MnGa2Se4 in I-4, (1 0 0) slab, top layer a half-occupied layer of Se, then MnGa2, from the bulk band edges by r²SCAN => ionization potential (IP) 6.56 eV
Nb2P4O15 in P21, (0 0 1) slab, top layer O, then 2 O, from the bulk band edges by r²SCAN => ionization potential (IP) 9.01 eV
ScInF6 in R-3, (10-14) surface, ending in 2 F over ScInF2, from the bulk band edges by HSE => ionization potential (IP) 12.98 eV
Ba2MnUO6 in Fm-3m, (2 1 0) slab, top layer O (out of Ba2O2), then MnUO3 (out of MnUO4) and Ba2O2, from the bulk band edges by HSE => ionization potential (IP) 4.47 eV